We ran transition-state theory on PBE0-D3(BJ) on r2SCAN+rVV10 geometries on one H2O molecule in H-containing amorphous SiOCN (11 at.% H, simulated as Si40O40N18C10H14) (remark: not checked against measurements; the glass is a bond-switching model; may hold only below about 10^1 Pa; for the intact gas, which may also react with the glass; uncertain by an order of magnitude or more; a real film may be far more permeable; in some cells the top is approximate, as no saddle converged) and found that its log10 of the permeability coefficient in mol/(m·s·Pa) at infinite dilution and 25 °C, median over 5 simulation cells is -18.0.

When one He atom in organosilicate glass (SiCOH) with CH3/Si = 2/3 (Si27C18O45H54 model) is calculated with transition-state theory on rev-vdW-DF2 on r2SCAN+rVV10 geometries (remark: not checked against measurements; the glass is a bond-switching model; uncertain by an order of magnitude or more; a real film may be far more permeable; in some cells the gas only turns or shifts at the saddle, or a lower path may be missing, or what the saddle joins is unconfirmed, or the barrier is only a lower bound for its path), the log10 of the permeability coefficient in mol/(m·s·Pa) at infinite dilution and 25 °C, median over 5 simulation cells is -14.7, the log10 of the permeability coefficient in mol/(m·s·Pa) at infinite dilution and 200 °C, median over 5 simulation cells is -13.9 and the log10 of the permeability coefficient in mol/(m·s·Pa) at infinite dilution and 400 °C, median over 5 simulation cells is -13.5.

We ran transition-state theory on r2SCAN+rVV10 on one HCl molecule in amorphous SiO2 of low density (at one cell's bottleneck, in a ring of 9 Si and 9 O atoms, centred 2.72 Å from the nearest atom of the undisturbed glass, closest contact H to O 2.71 Å) (remark: not checked against measurements; the glass is a bond-switching model; the top is approximate, as no saddle converged; uncertain by an order of magnitude or more; a real film may be far more permeable) and found that its decimal logarithm of the permeability P (mol m⁻¹ s⁻¹ Pa⁻¹) of that simulation cell in the dilute-gas limit at 200 °C is -13.5, its decimal logarithm of the permeability P (mol m⁻¹ s⁻¹ Pa⁻¹) of that simulation cell in the dilute-gas limit at 400 °C is -13.7 and its decimal logarithm of the permeability P (mol m⁻¹ s⁻¹ Pa⁻¹) of that simulation cell in the dilute-gas limit at 900 °C is -13.8.

We ran transition-state theory on r2SCAN on r2SCAN+rVV10 geometries on one Cl2 molecule in fluorosilicate glass (SiOF) with 7% F (modelled as Si36F8O68) (remark: not checked against measurements; the glass is a bond-switching model; may hold only below about 10^4 Pa; uncertain by an order of magnitude or more; a real film may be far more permeable) and found that its log10 of the permeability coefficient in mol/(m·s·Pa) at infinite dilution and 25 °C, median over 5 simulation cells is -40.4.